* tetragonal Ca₄BiTe₂I (I4/mmm, #139), Ge_{Bi} center, 1 of 4 replaced: DFT (PBEsol) (remark: doubtful) net spin magnetic moment per cell 0.248 μB, largest on-site spin moment 0.082 μB
* stannite Cu2HgGeS4 (I-42m), Mn substituting for Cu, 1 in 8: DFT (r2SCAN) (remark: doubtful: the moment doesn't fit the electron count, so bands are partly filled on this k-mesh) net spin magnetic moment per cell 4.531 μB, largest on-site spin moment 4.274 μB
* orthorhombic CuTa₂O₆ (Immm, #71), Li_{Cu} center (site 2 of 2), 1 of 4 replaced: DFT (r2SCAN) net spin magnetic moment per cell 2 μB, largest on-site spin moment 0.676 μB
* monoclinic CsKNiC₄N₄ (C2/c, #15), V_{K}× center, 44-atom supercell: DFT-LDA net spin magnetic moment per cell 1 μB, largest on-site spin moment 0.273 μB
* tetragonal MgB₂S₄ (I4/m, #87), V_{Mg}× center, 56-atom supercell: DFT (PBEsol) (remark: doubtful) net spin magnetic moment per cell 0.301 μB, largest on-site spin moment 0.028 μB
* triclinic Tl₃Cu₃Ta₂S₈ (P1, #1), As_{S} center (site 1 of 4), 1 of 16 replaced: DFT (r2SCAN) net spin magnetic moment per cell 1 μB, largest on-site spin moment 0.248 μB
* Ba2LaTaO6 (C2/m), Cs substituting for Ba, 1 in 8: DFT (r2SCAN) net spin magnetic moment per cell 1 μB, largest on-site spin moment 0.067 μB
* Na2TiF6 (P-31m), neutral Ti-on-Na antisite, 27-atom cell: r²SCAN+D3(BJ) net spin magnetic moment per cell 3 μB